DFT results

DD-PBE0 on HSE06 geometries predicts that C on O's site next to Cl on O's site in monoclinic ZrO2 (P21/c) (charge -2, spin 1/2, on the O site with 4 Zr at a mean 2.21 Å and the O site with 3 Zr at a mean 2.09 Å, about C1 symmetry, nucleus: Zr with 7 O at 2.02 to 2.31 Å, 3.27 Å from the atom with the most spin) (remark: hardly checked against measurements for such a metal; much of the isotropic part may be the PAW potential's error; the isotropic part is numerically unsure by about 3 MHz; the orbital term is left out, and may be large; the isotropic part lacks core polarization) has an isotropic component of the ⁹¹Zr hyperfine tensor of 4.91 MHz.